Calculated properties

compound  case  theory  remark  share of the named motion in the band [%]
clean Si(001)-2×1  band of the scissor of SiH2 bonded to Ge and Si (mixed with the scissor of SiH2 bonded to Si; one mode per cell) at the reacting site after the step Si2H6(g) → Si2H5* + H* (at the two atoms of one dimer (bare Si and bare Ge)), 2.4 nm² cell  r2SCAN+rVV10  the product may have lower forms  71
α-cristobalite SiO2(101) surface with 4.9 single silanol groups per nm²  band of the twist of SiH2 bonded to two O (one mode per cell) at the reacting site after the step O-SiH3* + H2O → O-SiH2(OH)* + H2 (earlier: SiH3(NiPr2) binds at O-H and loses NiPr2 as HNiPr2), computational cell 1.6 nm² in area  r2SCAN+rVV10  the product may have lower forms  79
hydroxyl-covered (0001) face of alpha-Al2O3 with 15.3 bridged OH groups/nm²  band of the Mo-F stretch of F bonded to Mo (mixed with the bend of OH bonded to two Al; the lower in wavenumber of 2 such; one mode per cell) at the reacting site before the step O-H* + O-MoF5* → (O)2MoF4* + HF (earlier: MoF6 binds at O-H and loses F as HF), computational cell 1.4 nm² in area  r2SCAN+rVV10  less sure, as it couples to atoms that were held  45